First-principles data

crystal & symmetry & case & theory & remark & result \\
\hline
La6AgIn & P-6m2 & - & DFT-PBEsol & doubtful & density of electronic states g(E) within roughly 0.2 eV on either side of the Fermi level 1.223 states/eV per atom \\
ZrCrN2 & P-6m2 & on the lattice of ZrMoN2 & DFT-PBEsol & doubtful & density of electronic states g(E) within roughly 0.2 eV on either side of the Fermi level 0.469 states/eV per atom; avg. Fermi velocity v$_{F}$ 1.635 10⁵ m/s \\
L12 TaCo3 & Pm-3m & - & DFT-PBEsol & - & density of electronic states g(E) within roughly 0.2 eV on either side of the Fermi level 0.978 states/eV per atom; avg. Fermi velocity v$_{F}$ 2.591 10⁵ m/s; VRH shear modulus G 150.8 GPa; modulus of elasticity (Hill average) 382.4 GPa; c$_{11}$ 414.9 GPa; c$_{12}$ 204.2 GPa \\
ZnAg$_{3}$ & Pm-3m, No. 221 & - & DFT-PBEsol & doubtful & density of electronic states g(E) within roughly 0.2 eV on either side of the Fermi level 0.267 states/eV per atom; avg. Fermi velocity v$_{F}$ 11.70 10⁵ m/s \\
Cs2SnPCl & P-6m2 & - & DFT-r2SCAN & - & density of electronic states g(E) within roughly 0.2 eV on either side of the Fermi level 0.471 states/eV per atom \\
Cu3SbSe4 & I-42m & +2% biaxial strain in the (001) plane & DFT-PBE & - & density of electronic states g(E) within roughly 0.2 eV on either side of the Fermi level 0.458 states/eV per atom; energy relative to the unstrained structure 3.085 meV per atom; average in-plane normal stress (+ tensile, − compressive) 0.975 GPa \\
VCr$_{3}$Si$_{4}$ & R3, No. 146 & - & DFT-PBE & - & density of electronic states g(E) within roughly 0.2 eV on either side of the Fermi level 0.935 states/eV per atom \\
Mo$_{2}$WNb$_{2}$ & I4/mmm, No. 139 & ε = -4.5% along [100], all other strain components zero & LAK & - & density of electronic states g(E) within roughly 0.2 eV on either side of the Fermi level 0.491 states/eV per atom \\
ordered Sn$_{0.875}$Ge$_{0.125}$ & P-43m, No. 215 & biaxially strained by +1.5% in the (110) plane, cell otherwise fixed & DFT-PBE & - & density of electronic states g(E) within roughly 0.2 eV on either side of the Fermi level 0.109 states/eV per atom; energy relative to the unstrained structure 4.344 meV per atom; average in-plane normal stress (+ tensile, − compressive) 1.275 GPa \\
delta′-niobium nitride & P6$_{3}$/mmc, No. 194 & uniaxial strain ∥ [1-100]: +0.8% & DFT-r2SCAN & - & density of electronic states g(E) within roughly 0.2 eV on either side of the Fermi level 0.297 states/eV per atom; avg. Fermi velocity v$_{F}$ 4.222 10⁵ m/s; energy relative to the unstrained structure 0.482 meV per atom; uniaxial normal stress (compression negative) 2.219 GPa \\
Co2PtNiSi4 & Pm & -1.5% biaxial strain in the (001) plane & DFT-PBE & - & density of electronic states g(E) within roughly 0.2 eV on either side of the Fermi level 0.311 states/eV per atom; energy relative to the unstrained structure 5.860 meV per atom; average in-plane normal stress (+ tensile, − compressive) -5.012 GPa \\
PtSi & Pm-3m & - & DFT-PBE & - & density of electronic states g(E) within roughly 0.2 eV on either side of the Fermi level 0.325 states/eV per atom \\
CoFeAs$_{2}$ & Pmn2$_{1}$, No. 31 & - & DFT-PBE & doubtful & density of electronic states g(E) within roughly 0.2 eV on either side of the Fermi level 0.346 states/eV per atom \\
CoMo & R-3m, No. 166 & - & DFT-PBE & not the ground state & density of electronic states g(E) within roughly 0.2 eV on either side of the Fermi level 1.242 states/eV per atom; avg. Fermi velocity v$_{F}$ 4.144 10⁵ m/s; spin polarisation near the Fermi level -8.29 %; highest spin moment of any atom 0.641 μB; energy relative to the P4/mmm phase 135.0 meV per atom \\
ScAs$_{2}$S$_{4}$I & P4/mmm, No. 123 & constrained to the ScSb$_{2}$S$_{4}$I lattice & DFT-PBEsol & - & density of electronic states g(E) within roughly 0.2 eV on either side of the Fermi level 0.472 states/eV per atom \\
WCrP4 & Cm & on the lattice of WReP4 & DFT-PBE & - & density of electronic states g(E) within roughly 0.2 eV on either side of the Fermi level 0.227 states/eV per atom \\
PbSrCrBiSe6 & F-43m & - & AM05 & - & density of electronic states g(E) within roughly 0.2 eV on either side of the Fermi level 0.833 states/eV per atom; spin polarisation near the Fermi level 46.13 %; highest spin moment of any atom 2.361 μB \\
PtHfCl$_{6}$ & P312, No. 149 & pressurized to 3 GPa & PBE+D3(BJ) & - & density of electronic states g(E) within roughly 0.2 eV on either side of the Fermi level 0.822 states/eV per atom \\
Mo$_{3}$VN$_{4}$ & P2/m, No. 10 & constrained to the NbMo$_{3}$N$_{4}$ lattice & DFT-r2SCAN & - & density of electronic states g(E) within roughly 0.2 eV on either side of the Fermi level 0.554 states/eV per atom \\
ordered SnSi$_{1.5}$Ge$_{0.5}$C$_{2}$ & R3m, No. 160 & +0.5% biaxial strain parallel to (0001) & DFT-PBEsol & - & density of electronic states g(E) within roughly 0.2 eV on either side of the Fermi level 0.103 states/eV per atom; energy relative to the unstrained structure 0.658 meV per atom; average in-plane normal stress (+ tensile, − compressive) 1.539 GPa \\
Sn$_{2}$GePb & Pmm2, No. 25 & +3.6% [010]/[001] shear strain & DFT-r2SCAN & - & density of electronic states g(E) within roughly 0.2 eV on either side of the Fermi level 0.106 states/eV per atom \\
RuZrSi & P-62m, No. 189 & - & AM05 & - & density of electronic states g(E) within roughly 0.2 eV on either side of the Fermi level 0.460 states/eV per atom \\
RuRe & P3m1, No. 156 & +3% biaxial strain parallel to (0001) & WC & - & density of electronic states g(E) within roughly 0.2 eV on either side of the Fermi level 0.764 states/eV per atom \\
Co$_{3}$ISn$_{2}$N & R3m, No. 160 & - & DFT-PBEsol & - & density of electronic states g(E) within roughly 0.2 eV on either side of the Fermi level 0.576 states/eV per atom; spin polarisation near the Fermi level 19.79 %; highest spin moment of any atom 0.324 μB \\
TaHfN$_{2}$ & P-3m1, No. 164 & - & DFT-r2SCAN & - & density of electronic states g(E) within roughly 0.2 eV on either side of the Fermi level 0.403 states/eV per atom; avg. Fermi velocity v$_{F}$ 4.934 10⁵ m/s \\
NiPtSi$_{2}$ & Pmn2$_{1}$, No. 31 & ε = +1.5% along [010], all other strain components zero & DFT-r2SCAN & - & density of electronic states g(E) within roughly 0.2 eV on either side of the Fermi level 0.258 states/eV per atom \\
PbAu$_{2}$PSb & Amm2, No. 38 & biaxially strained by +4.5% in the (001) plane, cell otherwise fixed & DFT-PBE & - & density of electronic states g(E) within roughly 0.2 eV on either side of the Fermi level 0.482 states/eV per atom; energy relative to the unstrained structure 35.33 meV per atom; average in-plane normal stress (+ tensile, − compressive) 4.092 GPa \\
Cu$_{5}$Lu & F-43m, No. 216 & - & DFT-PBE & - & density of electronic states g(E) within roughly 0.2 eV on either side of the Fermi level 0.536 states/eV per atom \\
Mn$_{3}$NiN (manganese nickel nitride) & Pm-3m, No. 221 & - & DFT-PBE & - & density of electronic states g(E) within roughly 0.2 eV on either side of the Fermi level 0.785 states/eV per atom; spin polarisation near the Fermi level 0.43 %; highest spin moment of any atom 2.747 μB \\
Ni & I4/mmm & - & DFT (LDA) & doubtful & density of electronic states g(E) within roughly 0.2 eV on either side of the Fermi level 1.422 states/eV per atom; spin polarisation near the Fermi level -62.60 % \\
CrY$_{2}$CaO$_{6}$ & R-3, No. 148 & -3% biaxial strain parallel to (0001) & AM05 & - & density of electronic states g(E) within roughly 0.2 eV on either side of the Fermi level 0.561 states/eV per atom; spin polarisation near the Fermi level 100 %; highest spin moment of any atom 1.891 μB \\
Li$_{3}$Ag$_{2}$F$_{5}$ & I4/mmm, No. 139 & - & DFT (LDA) & doubtful & density of electronic states g(E) within roughly 0.2 eV on either side of the Fermi level 0.204 states/eV per atom \\